Crystal  Space group  Method  Result
AgBaO8W2  P-1  r2SCAN  electron density of states mass 6.3 m_e; effective density of conduction states at 300 K 4e+20 per cm³; distance to the next conduction band of its spin 2.59 eV; hole mass 0.79 m_e; hole density of states mass 2.5 m_e; effective density of valence states at 300 K 9.7e+19 per cm³
K4Ti2(O2)2F8·H2O  C2/c  r2SCAN  electron density of states mass 34 m_e; effective density of conduction states at 300 K 5e+21 per cm³; distance to the next conduction band 0.00 eV; hole mass 29 m_e; hole density of states mass 17 m_e; effective density of valence states at 300 K 1.7e+21 per cm³
Cl6Cs2MgV  P-3m1  r²SCAN+U+rVV10  electron density of states mass 12 m_e; effective density of conduction states at 300 K 1e+21 per cm³; distance to the next conduction band of its spin 0.00 eV; hole mass 39 m_e; hole density of states mass 21 m_e; effective density of valence states at 300 K 2.5e+21 per cm³
C2H2BNF4  P2_1  r²SCAN+rVV10  electron density of states mass 18 m_e; effective density of conduction states at 300 K 1.9e+21 per cm³; distance to the next conduction band 0.00 eV; hole mass 6.2 m_e; hole density of states mass 5.9 m_e; effective density of valence states at 300 K 3.6e+20 per cm³
MnTiO4  P21/c  r²SCAN+U  electron density of states mass 4.5 m_e; effective density of conduction states at 300 K 2.4e+20 per cm³; distance to the next conduction band of its spin 0.00 eV; hole mass 1.9 m_e; hole density of states mass 1.9 m_e; effective density of valence states at 300 K 6.4e+19 per cm³
CaMnSe2  R-3m  r2SCAN  electron density of states mass 1.4 m_e; effective density of conduction states at 300 K 4.4e+19 per cm³; distance to the next conduction band of its spin 0.00 eV; hole mass 0.89 m_e; hole density of states mass 1.9 m_e; effective density of valence states at 300 K 6.5e+19 per cm³
I6LuNaRb2  Fm-3m  r²SCAN+rVV10  electron density of states mass 3.8 m_e; effective density of conduction states at 300 K 1.8e+20 per cm³; distance to the next conduction band 0.00 eV; hole mass 1.2 m_e; hole density of states mass 5.2 m_e; effective density of valence states at 300 K 3e+20 per cm³
Br5Rb2Tl3  C2/m  r²SCAN+rVV10  electron density of states mass 1.9 m_e; effective density of conduction states at 300 K 6.6e+19 per cm³; distance to the next conduction band 0.30 eV; hole mass 2.1 m_e; hole density of states mass 3.2 m_e; effective density of valence states at 300 K 1.4e+20 per cm³